Computed values

## β-Si3N4(0001) (OH: 6.0 nm⁻², NH: 6.0 nm⁻²), band of the bend of OH bonded to Si (2 modes per cell) at the reacting site before the step O-H* + SiMe3(NMe2) → O-SiMe3* + HNMe2, 1.5 nm² per periodic cell
DFT-PBEsol results
remark: not checked against measurements; rough, from few k-points
infrared intensity per cell, sum of the two in-plane polarizations: 160 km/mol

## α-cristobalite SiO2(101) with 4.9 single silanols per nm², band of the O-H stretch of weakly hydrogen-bonded OH bonded to Si (the lower in wavenumber of 2 such; 2 modes per cell) at the reacting site after the step O-H* + RuCpEt(CO)2 → O-Ru(C5H5)(CO)2* + C2H6, 1.6 nm² cell
DFT-PBEsol results
remark: not checked against measurements; the product may have lower forms
infrared intensity per cell for polarization perpendicular to the surface: 19 km/mol

## hydroxylated m-HfO2(-111) (2.3 terminal OH and 2.3 μ-OH per nm²), band of the skeletal bend at CH bonded to two C (the 2nd highest in wavenumber of 3 such; one mode per cell) at the reacting site after the step OH* + aniline → NHPh* + H2O, 1.3 nm² per periodic cell
DFT-PBEsol results
remark: not checked against measurements; the product may have lower forms
infrared intensity per cell for polarization perpendicular to the surface: 0.4 km/mol

## amorphous InGaZnO4 with 6.9 OH/nm², band of the bend of OH bonded to Ga (the lower in wavenumber of 2 such; one mode per cell) at the reacting site after the step O-GaMe2* + H2O → O-GaMe(OH)* + CH4 (earlier: GaMe3 binds at O-H and loses Me as CH4), 1.2 nm² per periodic cell
DFT-PBEsol results
remark: not checked against measurements; one small patch, and a learned potential made the glass; the product may have lower forms
infrared intensity per cell for polarization perpendicular to the surface: 8.9 km/mol

## Si(100)-(2×1), with one H on each dimer atom, band of the symmetric C-H stretch of CH3 bonded to N (2 modes per cell) at the reacting site after the step Si-H* + Mo(NtBu)2(NMe2)2 → Si-Mo(NtBu)2(NMe2)* + HNMe2, 1.2 nm² cell
DFT-PBEsol results
remark: not checked against measurements; the product may have lower forms; rough, from few k-points
infrared intensity per cell, sum of the two in-plane polarizations: 190 km/mol